DFT results

1. willemite-II Si₃N₄, neutral Si vacancy defect, supercell of 28 atoms: GGA-PBEsol net spin moment of the cell 4 μB
2. K4ZnP2 [R-3m], neutral K vacancy (10-fold site), 28-atom cell: GGA-PBE net spin moment of the cell 1 μB, largest spin moment on one atom 0.048 μB
3. sinoite (Si₂N₂O), neutral Si vacancy defect, supercell of 30 atoms: GGA-PBE net spin moment of the cell 4 μB, largest spin moment on one atom 0.606 μB
4. theta-Al₂O₃, neutral Al vacancy defect (6-fold site), supercell of 30 atoms: SCAN net spin moment of the cell 3 μB, largest spin moment on one atom 0.538 μB
5. HfSnO₄ [Cmmm], neutral Sn vacancy defect, supercell of 24 atoms: DFT-LDA net spin moment of the cell 3.998 μB, largest spin moment on one atom 0.730 μB
6. CdZn3O4 [P3m1], P substituting for O (site 3 of 8), 1 in 24: r2SCAN meta-GGA net spin moment of the cell 1.032 μB, largest spin moment on one atom 0.274 μB
7. WMoSe₄ [P3̄m1], Br on the Se site (site 1 of 4), 1 out of 24: PBE+D3(BJ) (remark: doubtful) net spin moment of the cell 0.197 μB, largest spin moment on one atom 0.032 μB
8. Al₃PAs₂ [Cc], neutral P vacancy defect, supercell of 36 atoms: GGA-PBE (remark: doubtful: the moment doesn't fit the electron count, so bands are partly filled on this k-mesh) net spin moment of the cell 0.658 μB, largest spin moment on one atom 0.033 μB
9. Sc₅Al₃N₈ [P6̄m2], neutral N vacancy defect (site 2 of 5), supercell of 48 atoms: DFT-LDA (remark: doubtful) net spin moment of the cell 0.249 μB, largest spin moment on one atom 0.014 μB
10. GeSi₂ [P3m1], P on the Si site (next to 4 Si), 1 out of 16: MS2 (remark: doubtful: the moment doesn't fit the electron count, so bands are partly filled on this k-mesh) net spin moment of the cell 0.556 μB, largest spin moment on one atom 0.031 μB
11. HfZr3O8 [Amm2], Y substituting for Zr (site 2 of 2), 1 in 6: r2SCAN meta-GGA net spin moment of the cell 1 μB, largest spin moment on one atom 0.106 μB
12. Cd₂SSe [R3m], Sb on the Se site, 14.3% Sb substitution: GGA-PBEsol (remark: doubtful: the moment doesn't fit the electron count, so bands are partly filled on this k-mesh) net spin moment of the cell 0.779 μB, largest spin moment on one atom 0.137 μB
13. In2AlGaO6 [R3], Zn substituting for In (site 2 of 2), 25% Zn: DFT-LDA (remark: doubtful: the moment doesn't fit the electron count, so bands are partly filled on this k-mesh) net spin moment of the cell 0.814 μB, largest spin moment on one atom 0.068 μB
14. YSc₃O₆ [R3], neutral Sc vacancy defect (site 1 of 3), supercell of 40 atoms: GGA-PBE net spin moment of the cell 2.999 μB, largest spin moment on one atom 0.441 μB
15. MnBi₂Te₄, neutral Te vacancy defect (next to 3 Bi) in a sheet, supercell of 28 atoms: GGA-PBEsol net spin moment of the cell 20 μB, largest spin moment on one atom 4.047 μB
16. Li2BaTa2O7 [I4/mmm], neutral Ta vacancy, 24-atom cell: rSCAN net spin moment of the cell 5 μB, largest spin moment on one atom 0.946 μB
17. Ca₂SeTe [R3m], Br on the Se site, 25% Br substitution: PBEsol+D3(BJ) (remark: doubtful) net spin moment of the cell 0.490 μB, largest spin moment on one atom 0.010 μB
18. zinc-blende GaAs, neutral Ga vacancy defect, supercell of 32 atoms: RPBE (remark: doubtful: the moment doesn't fit the electron count, so bands are partly filled on this k-mesh) net spin moment of the cell 1.846 μB, largest spin moment on one atom 0.202 μB
19. calcite-type GaBO₃, neutral B vacancy defect, supercell of 40 atoms: GGA-PBE net spin moment of the cell 3 μB, largest spin moment on one atom 0.744 μB
20. α-quartz SiO₂ [P3₂21], neutral Cu interstitial, supercell of 27 atoms: GGA-PBEsol net spin moment of the cell 1 μB, largest spin moment on one atom 0.238 μB
21. WMoO₆ [P4/n], vanadium on the Mo site, 1 out of 4: GGA-PBEsol (remark: doubtful: the moment doesn't fit the electron count, so bands are partly filled on this k-mesh) net spin moment of the cell 0.772 μB, largest spin moment on one atom 0.080 μB
22. InAlSe2 [Cm], Zn substituting for Al (site 3 of 3), 11.1% Zn: DFT-LDA (remark: doubtful) net spin moment of the cell 0.074 μB, largest spin moment on one atom 0.014 μB
23. KCl [Immm], S on the Cl site, (110)-oriented, in-plane biaxial strain of -1%, 1 of 16 sites doped: GGA-PBEsol net spin moment of the cell 1 μB
24. W₄Se₇Te [P3m1], neutral W vacancy defect (site 3 of 4), supercell of 36 atoms: DFT-LDA (remark: doubtful) net spin moment of the cell 0.177 μB, largest spin moment on one atom 0.028 μB